r²SCAN predicts that Si3C2Ge (P63mc) (remark: doubtful: it includes the strain energy of another functional's geometry) has a heat of formation of 0.16 eV/atom.
PET-MAD-S 1.6 (machine-learned potential) gives AlB₃As₄ (Imm2, #44) (remark: doubtful: it includes the strain energy of another functional's geometry) a heat of formation of 0.39 eV/atom.
GGA-PBE predicts that TaNbCo6 (P4/mmm) (remark: doubtful: it includes the strain energy of another functional's geometry) has a heat of formation of -0.19 eV/atom.
RPBE gives HfZr₂GeO₈ (Pmm2, #25) (remark: doubtful: it includes the strain energy of another functional's geometry) a heat of formation of -2.67 eV/atom.
PET-OMAD-S+D3(BJ) (machine-learned potential) predicts that ScGa₂AlN₄ (Pm, #6) has a heat of formation of -1.14 eV/atom.
LAK predicts that Si4C3Ge (P3m1) (remark: doubtful: it includes the strain energy of another functional's geometry) has a heat of formation of 0.12 eV/atom.
GGA-PBE predicts that Ca₂BiNbO₆ (P4/mmm, #123) has a heat of formation of -2.13 eV/atom.
SevenNet-l3i5 (machine-learned potential) gives NiPd (Pm3̄m, #221) a heat of formation of 0.07 eV/atom.
MACE-MPA-0 (machine-learned potential) predicts that PbSi₂ (P3m1, #156) has a heat of formation of 0.35 eV/atom.
GGA-PBE predicts that Rh₃Co₂Al₅ (C2/m, #12) has a heat of formation of -0.87 eV/atom.
GGA-PBEsol predicts that α-AlAsO₄ has a heat of formation of -2.03 eV/atom. As measured, AlAsO4 (P3221) has a formation enthalpy of -1431.1 kJ/mol (298.15 K).
GGA-PBEsol gives NaSeH (Pbcm, #57) a heat of formation of -0.57 eV/atom. Experiment gives NaSeH (phase not stated) a formation enthalpy of -27.8 kcal/mol (298 K).
GGA-PBE predicts that Mn₂InSb (P6̄m2, #187) (remark: doubtful: it includes the strain energy of another functional's geometry) has a heat of formation of 0.07 eV/atom.
GGA-PBE gives GaAl₃As₃Sb (Ima2, #46) (remark: doubtful: it includes the strain energy of another functional's geometry) a heat of formation of -0.36 eV/atom.
GGA-PBE predicts that ordered Sc₀.₈In₀.₂N (I4/mmm, #139) has a heat of formation of -1.42 eV/atom.
GGA-PBEsol predicts that In₇Sb₅As₂ (R3m, #160) has a heat of formation of -0.09 eV/atom.